First-principles data

Compound, Case, Theory, Remark, Vacancy-mediated migration barrier into an adjacent Ru vacancy [eV]
amorphous Ru50Zr50 with one Ru atom replaced by Bi, mean over sites, DFT (r2SCAN), not checked against measurements; a learned potential made the glass; only 2 sites gave a value; sites were chosen for an easy hop of the host's atom, 0.91
amorphous Ru37Ta37N26 with one Ru atom replaced by Be, mean over sites, RPBE on r2SCAN geometries, not checked against measurements; a learned potential made the glass; only 2 sites gave a value; sites were chosen for an easy hop of the host's atom, 0.91